Computed values

tetragonal HfTe$_4$ (P4/mcc, No. 124) by r2SCAN, harmonic -> softest optical mode frequency at the Γ point (r2SCAN, negative for an unstable mode) 59 cm⁻¹, highest zone-centre mode frequency from r²SCAN, neglecting LO–TO splitting 166 cm⁻¹, lowest cell-doubling phonon frequency (r2SCAN, negative if imaginary) 24 cm⁻¹, wavenumber of the largest imaginary mode at the r²SCAN level (written as negative, 0 if absent) 0 cm⁻¹, highest r2SCAN phonon frequency 168 cm⁻¹, r²SCAN mean phonon frequency 105 cm⁻¹
rhombohedral Sc$_6$TeO$_{12}$ (R$\bar{3}$, No. 148) by r2SCAN, harmonic -> softest optical mode frequency at the Γ point (r2SCAN, negative for an unstable mode) 154 cm⁻¹, highest zone-centre mode frequency from r²SCAN, neglecting LO–TO splitting 756 cm⁻¹, lowest cell-doubling phonon frequency (r2SCAN, negative if imaginary) 81 cm⁻¹, wavenumber of the largest imaginary mode at the r²SCAN level (written as negative, 0 if absent) 0 cm⁻¹, highest r2SCAN phonon frequency 767 cm⁻¹, r²SCAN mean phonon frequency 387 cm⁻¹
rhombohedral HfNb$_3$C$_4$ (R$\bar{3}$m, No. 166) by r2SCAN, harmonic -> softest optical mode frequency at the Γ point (r2SCAN, negative for an unstable mode) 115 cm⁻¹, highest zone-centre mode frequency from r²SCAN, neglecting LO–TO splitting 683 cm⁻¹, lowest cell-doubling phonon frequency (r2SCAN, negative if imaginary) 70 cm⁻¹, wavenumber of the largest imaginary mode at the r²SCAN level (written as negative, 0 if absent) 0 cm⁻¹, highest r2SCAN phonon frequency 683 cm⁻¹, r²SCAN mean phonon frequency 374 cm⁻¹
Sc3Mg2Pd3 (P63/mcm) by r2SCAN, harmonic -> softest optical mode frequency at the Γ point (r2SCAN, negative for an unstable mode) 46 cm⁻¹, highest zone-centre mode frequency from r²SCAN, neglecting LO–TO splitting 395 cm⁻¹, lowest cell-doubling phonon frequency (r2SCAN, negative if imaginary) 48 cm⁻¹, wavenumber of the largest imaginary mode at the r²SCAN level (written as negative, 0 if absent) 0 cm⁻¹, highest r2SCAN phonon frequency 396 cm⁻¹, r²SCAN mean phonon frequency 159 cm⁻¹
tetragonal ordered HgTe0.25Se0.25S0.5 (#121) by r2SCAN+rVV10, harmonic -> softest optical mode frequency at the Γ point (r2SCAN, negative for an unstable mode) 10 cm⁻¹, highest zone-centre mode frequency from r²SCAN, neglecting LO–TO splitting 255 cm⁻¹, lowest cell-doubling phonon frequency (r2SCAN, negative if imaginary) -10 cm⁻¹, wavenumber of the largest imaginary mode at the r²SCAN level (written as negative, 0 if absent) -10 cm⁻¹, highest r2SCAN phonon frequency 261 cm⁻¹
natisite-type lithium titanosilicate by r2SCAN, harmonic -> softest optical mode frequency at the Γ point (r2SCAN, negative for an unstable mode) -28 cm⁻¹, highest zone-centre mode frequency from r²SCAN, neglecting LO–TO splitting 1008 cm⁻¹, lowest cell-doubling phonon frequency (r2SCAN, negative if imaginary) -92 cm⁻¹, wavenumber of the largest imaginary mode at the r²SCAN level (written as negative, 0 if absent) -92 cm⁻¹, highest r2SCAN phonon frequency 1054 cm⁻¹
hexagonal Sc$_3$AlN$_2$ (P6$_3$/mmc, No. 194), element: Al by r2SCAN, harmonic -> softest optical mode frequency at the Γ point (r2SCAN, negative for an unstable mode) 67 cm⁻¹, highest zone-centre mode frequency from r²SCAN, neglecting LO–TO splitting 566 cm⁻¹, lowest cell-doubling phonon frequency (r2SCAN, negative if imaginary) 42 cm⁻¹, wavenumber of the largest imaginary mode at the r²SCAN level (written as negative, 0 if absent) 0 cm⁻¹, highest r2SCAN phonon frequency 580 cm⁻¹, r²SCAN mean phonon frequency 323 cm⁻¹
tetragonal HgIn$_2$GeAs$_4$ (I$\bar{4}$2m, No. 121) by r2SCAN+rVV10, harmonic -> softest optical mode frequency at the Γ point (r2SCAN, negative for an unstable mode) 35 cm⁻¹, highest zone-centre mode frequency from r²SCAN, neglecting LO–TO splitting 260 cm⁻¹, lowest cell-doubling phonon frequency (r2SCAN, negative if imaginary) 28 cm⁻¹, wavenumber of the largest imaginary mode at the r²SCAN level (written as negative, 0 if absent) 0 cm⁻¹, highest r2SCAN phonon frequency 264 cm⁻¹, r²SCAN mean phonon frequency 148 cm⁻¹
orthorhombic SrPd (Cmcm, No. 63) by r2SCAN, harmonic -> softest optical mode frequency at the Γ point (r2SCAN, negative for an unstable mode) 80 cm⁻¹, highest zone-centre mode frequency from r²SCAN, neglecting LO–TO splitting 142 cm⁻¹, lowest cell-doubling phonon frequency (r2SCAN, negative if imaginary) 46 cm⁻¹, wavenumber of the largest imaginary mode at the r²SCAN level (written as negative, 0 if absent) 0 cm⁻¹, highest r2SCAN phonon frequency 150 cm⁻¹, r²SCAN mean phonon frequency 94 cm⁻¹
Sr2La2Cr3MoO12 (C2/m) by r2SCAN, harmonic -> softest optical mode frequency at the Γ point (r2SCAN, negative for an unstable mode) 55 cm⁻¹, highest zone-centre mode frequency from r²SCAN, neglecting LO–TO splitting 790 cm⁻¹, lowest cell-doubling phonon frequency (r2SCAN, negative if imaginary) -15 cm⁻¹, wavenumber of the largest imaginary mode at the r²SCAN level (written as negative, 0 if absent) -15 cm⁻¹, highest r2SCAN phonon frequency 790 cm⁻¹
tetragonal Pd$_2$OCl$_2$ (palladium(II) oxide chloride) (I4$_1$/amd, No. 141) by r2SCAN, harmonic -> softest optical mode frequency at the Γ point (r2SCAN, negative for an unstable mode) 92 cm⁻¹, highest zone-centre mode frequency from r²SCAN, neglecting LO–TO splitting 643 cm⁻¹, lowest cell-doubling phonon frequency (r2SCAN, negative if imaginary) -21 cm⁻¹, wavenumber of the largest imaginary mode at the r²SCAN level (written as negative, 0 if absent) -21 cm⁻¹, highest r2SCAN phonon frequency 647 cm⁻¹
orthorhombic BaSnSb$_2$ (Pnma, No. 62), element: Sn by r2SCAN+rVV10, harmonic -> softest optical mode frequency at the Γ point (r2SCAN, negative for an unstable mode) 31 cm⁻¹, highest zone-centre mode frequency from r²SCAN, neglecting LO–TO splitting 164 cm⁻¹, lowest cell-doubling phonon frequency (r2SCAN, negative if imaginary) 14 cm⁻¹, wavenumber of the largest imaginary mode at the r²SCAN level (written as negative, 0 if absent) 0 cm⁻¹, highest r2SCAN phonon frequency 164 cm⁻¹, r²SCAN mean phonon frequency 89 cm⁻¹
cubic CaPb$_3$ (Pm$\bar{3}$m, No. 221) by r2SCAN, harmonic -> softest optical mode frequency at the Γ point (r2SCAN, negative for an unstable mode) -26 cm⁻¹, highest zone-centre mode frequency from r²SCAN, neglecting LO–TO splitting 150 cm⁻¹, lowest cell-doubling phonon frequency (r2SCAN, negative if imaginary) 35 cm⁻¹, wavenumber of the largest imaginary mode at the r²SCAN level (written as negative, 0 if absent) -26 cm⁻¹, highest r2SCAN phonon frequency 151 cm⁻¹
rock-salt titanium(IV) carbide (Fm$\bar{3}$m, No. 225) by r2SCAN, harmonic -> softest optical mode frequency at the Γ point (r2SCAN, negative for an unstable mode) 511 cm⁻¹, highest zone-centre mode frequency from r²SCAN, neglecting LO–TO splitting 511 cm⁻¹, lowest cell-doubling phonon frequency (r2SCAN, negative if imaginary) 255 cm⁻¹, wavenumber of the largest imaginary mode at the r²SCAN level (written as negative, 0 if absent) 0 cm⁻¹, highest r2SCAN phonon frequency 743 cm⁻¹, r²SCAN mean phonon frequency 450 cm⁻¹
rhombohedral Sr$_2$Zr$_7$O$_{16}$ (R$\bar{3}$, No. 148) by r2SCAN, harmonic -> softest optical mode frequency at the Γ point (r2SCAN, negative for an unstable mode) 107 cm⁻¹, highest zone-centre mode frequency from r²SCAN, neglecting LO–TO splitting 774 cm⁻¹, lowest cell-doubling phonon frequency (r2SCAN, negative if imaginary) 70 cm⁻¹, wavenumber of the largest imaginary mode at the r²SCAN level (written as negative, 0 if absent) 0 cm⁻¹, highest r2SCAN phonon frequency 777 cm⁻¹, r²SCAN mean phonon frequency 351 cm⁻¹
BaAu3Si (P4/nmm) by r2SCAN, harmonic -> softest optical mode frequency at the Γ point (r2SCAN, negative for an unstable mode) -7 cm⁻¹, highest zone-centre mode frequency from r²SCAN, neglecting LO–TO splitting 297 cm⁻¹, lowest cell-doubling phonon frequency (r2SCAN, negative if imaginary) -18 cm⁻¹, wavenumber of the largest imaginary mode at the r²SCAN level (written as negative, 0 if absent) -18 cm⁻¹, highest r2SCAN phonon frequency 304 cm⁻¹